Calculated properties

r2SCAN-D4//ωB97X-D3(BJ) predicts that gaseous Mo(NtBu)(NH2) (name: amido(tert-butylimido)molybdenum) (remark: not checked against measurements) has a vertical ionisation energy (VIE) of 7.38 eV, an adiabatic IP of 6.48 eV, a vertical electron affinity of 0.45 eV, an EA_adiab of 0.52 eV and a vertical detachment energy of the anion of 0.51 eV.
PBE0-D3(BJ)//ωB97X-D3(BJ) gives gaseous ZnEt(OtBu) (name: (tert-butoxo)(ethyl)zinc) (remark: not checked against measurements) a vertical ionisation energy (VIE) of 8.85 eV and an adiabatic IP of 8.46 eV.